Formula & System & Functional & Remark & ΔE$_B$(Y 3d5/2) relative to the substrate line [eV] \\
\hline
fluorinated bixbyite Y$_2$O$_3$(111) slab with 9.3 F atoms per nm² of surface & surface Y atom (bonded to 4 O and 3 F; 1.3 Å below the surface's top heavy atom; one of 8 alike) & HSE06 ΔSCF on r2SCAN+rVV10 geometries & its lab check passed, but had no case like this; one of several forms of this termination; less sure for a transition metal in a compound & 1.22 \\